CuCoAuSe₃ (P4/nmm) / r2SCAN+rVV10 / largest local moment: 1.58 μ_B / magnetization: 0.00 T / absolute spin polarisation at the Fermi level: 0.00 % / FM stabilisation energy against the most favourable competing order: -53 meV per magnetic atom